First-principles data

At the SevenNet-l3i5 (machine-learned potential) level, a tetragonal MnGe4Se5(1 1 0) slab in I4, no. 79 (12.3 Å thick layer) shows a surface energy of 0.1 J/m². According to DFT-PBEsol, a monoclinic Ca2RuSi2(0 1 0) slab in C2/m, no. 12 (4.3 Å thick layer) has a surface energy of 1.3 J/m².